{"formula": "Al₂O₃", "case": "PKA on the O sublattice, α-Al2O3 structure type, 4 coordinating Al atoms, supercell of 190 atoms at 0 K, initial momentum approx. 3° off one of its bonds in the direction of that neighbour, 3° from the vector to a coordinating atom, polar angle 120° from c, Al atom 1.9 Å ahead lying 0.1 Å off the recoil line, individual trajectory with initial kinetic energy 42.8 eV", "xc": "r2SCAN molecular dynamics", "residual Al vacancy count": 1, "residual O vacancy count": 0.00, "number of surviving interstitials, off-site atoms and antisites": 1, "number of atoms relocated to another lattice site of their own species": 0.00, "final displacement of the primary knock-on atom [Å]": 0.1}